The reaction Ru(tmm)(CO)3 → Ru(tmm)(CO)2* + CO* (Ru(tmm)(CO)3 = tricarbonyl(trimethylenemethane)ruthenium) at a full inhibitor layer of acetylacetone (enol) (bound by Hacac → C5H7O2* + ½ H2; 2.7 per nm²), less one molecule per cell, on clean Cu(111) (1.48 nm² cell) was studied in rev-vdW-DF2//r2SCAN+rVV10 (remark: not checked against measurements; an unconfirmed saddle; the inhibitors move aside, over an unknown barrier), where its transition-state level, with the zero of energy at the separated reactants equals 0.04 eV, its activation barrier from the adsorbed state equals 0.51 eV and its TS energy on the inhibited surface relative to that on the uninhibited surface, each at its best site equals 0.11 eV.
a free pair of neutral titanium and zinc atoms (lowest electronic state found, classical scattering by the repulsive part of the potential, by centre-of-mass energy) was studied in scalar-relativistic ωB97M-V (remark: not checked against measurements), where its elastic momentum-transfer cross section Qm at 100 eV equals 3.45 Å², its elastic momentum-transfer cross section Qm at 300 eV equals 2.04 Å², its elastic momentum-transfer cross section Qm at 1000 eV equals 1.05 Å² and its elastic momentum-transfer cross section Qm at 3000 eV equals 0.544 Å².